Simulation summary

monoclinic ZrO2 [P2_1/c, monoclinic], fluorine–fluorine defect pair (F_i–F_O), charge -1, spin 1/2, on the O site with 3 Zr at a mean 2.09 Å, about C1 symmetry, nucleus: Zr with 6 O at 2.13 to 2.30 Å and 2 F at 2.31 to 2.52 Å, with the most spin by r2SCAN on HSE06 geometries (remark: hardly checked against measurements for such a metal; much of the isotropic part may be the PAW potential's error; the isotropic part is numerically unsure by about 3 MHz; the orbital term is left out, and may be large; the isotropic part lacks core polarization; in a test radical the isotropic part was over 25% off the all-electron value) → isotropic component of the ⁹¹Zr hyperfine tensor 87.0 MHz
ordered Hf0.5Zr0.5O2 [Pc, monoclinic], cobalt atom occupying a hafnium lattice site (CoHf), polar orthorhombic phase, Hf and Zr in alternate (001) planes, charge 0, spin 5/2, about C1 symmetry, nucleus: Zr with 7 O at 2.05 to 2.29 Å, 3.65 Å from the atom with the most spin by HSE06 (remark: hardly checked against measurements for such a metal; a lower, rearranged state exists; the isotropic part is numerically unsure by about 3 MHz; the isotropic part lacks core polarization) → isotropic component of the ⁹¹Zr hyperfine tensor -2.26 MHz